Simulation summary

## gaseous Li(C12H25Si2)(tmeda) (C12H25Si2 has SMILES C[Si](C)(C)C1=C[C-]([Si](C)(C)C)CCC1), from the crystal with space group Pna21, 4 formula units per primitive cell, an ordered model of a disordered crystal
rev-vdW-DF2 results
net dipole moment: 7.29 D
Li-C bond length (avg.): 2.221 Å
Li-N bond length (avg.): 2.142 Å

## gaseous MoO2(CH3N(CH3)NH)I
ωB97X-D3(BJ) results
permanent electric dipole moment (μ): 7.03 D

## gaseous MoH(CH2CHCH2)3
ωB97X-D3(BJ) results
permanent electric dipole moment (μ): 1.17 D

## gaseous Pt(vtms)(CO)2, name: dicarbonyl(vinyltrimethylsilane)platinum
ωB97M-V without VV10//ωB97X-D3(BJ) results
magnitude of the dipole moment: 0.62 D

## gaseous MoH(CH3)I4
ωB97X-D3(BJ) results
permanent electric dipole moment (μ): 1.74 D

## gaseous Zn2(C9H18NO)2(Et)2 (C9H18NO has SMILES CC1(C)CCCC(C)(C)N1[O-]), from the crystal with space group P-1, 1 formula unit per primitive cell, an ordered model of a disordered crystal
rev-vdW-DF2 results
net dipole moment: 0.00 D
lowest harmonic frequency ω_min: 9 1/cm
Zn-O bond length (avg.): 1.977 Å
Zn-C bond length (avg.): 1.950 Å

## gaseous RhCl2F
ωB97X-D3(BJ) results
permanent electric dipole moment (μ): 1.62 D

## gaseous GeClI3
ωB97X-D3(BJ) results
permanent electric dipole moment (μ): 0.88 D

## gaseous IrH2I(CO)3
ωB97X-D3(BJ) results
permanent electric dipole moment (μ): 3.83 D

## gaseous triplet CuH(acac)I, acac: acetylacetonate
ωB97X-D3(BJ) results
remark: a species has a lower, rearranged form; a species is a high-lying triplet, not what would really form
permanent electric dipole moment (μ): 6.16 D

## gaseous MnCp(C2Me2)(CO), name: (2-butyne)(carbonyl)(cyclopentadienyl)manganese
ωB97M-V without VV10//ωB97X-D3(BJ) results
remark: a ground state's spin is unsure
magnitude of the dipole moment: 2.22 D

## gaseous Mo((CH3)3CNH)((CH3)3CN)(CH3O)Cl2
ωB97X-D3(BJ) results
permanent electric dipole moment (μ): 1.83 D

## gaseous In2(C8H15N2)2(Et)4 (C8H15N2 has SMILES CCC(C)N=C1CCC[N-]1), corresponding to a hypothetical crystal of space group P21/c with a primitive cell of 2 formula units, packed as in the Al analogue
rev-vdW-DF2 results
net dipole moment: 0.27 D
In-N bond length (avg.): 2.243 Å
In-C bond length (avg.): 2.205 Å

## gaseous Y(C11H21Si2)3 (C11H21Si2 has SMILES C[Si](C)(C)c1cc[c-]([Si](C)(C)C)c1), from the crystalline phase in P21/c with Z_prim = 4
rev-vdW-DF2 results
net dipole moment: 0.04 D
Y-C bond length (avg.): 2.708 Å

## gaseous WH2(CH3C(O)O)Cp
ωB97X-D3(BJ) results
permanent electric dipole moment (μ): 1.95 D

## gaseous InC6H13O3, the monomer of In2(C4H7O3)2(Me)4 (C4H7O3 has SMILES COC(=O)C(C)[O-]), from the crystal with space group P1, 1 formula unit per primitive cell
rev-vdW-DF2 results
net dipole moment: 3.46 D
lowest harmonic frequency ω_min: 22 1/cm

## gaseous RuH(PH2)(CO)3
ωB97X-D3(BJ) results
permanent electric dipole moment (μ): 0.57 D

## gaseous WBr3F2
ωB97X-D3(BJ) results
permanent electric dipole moment (μ): 0.48 D

## gaseous SiH2IOCH(CH2N(CH3)2)(CH3)
ωB97X-D3(BJ) results
permanent electric dipole moment (μ): 8.46 D

## gaseous Zr(CH3N(CH3)NH)F3
ωB97X-D3(BJ) results
permanent electric dipole moment (μ): 5.10 D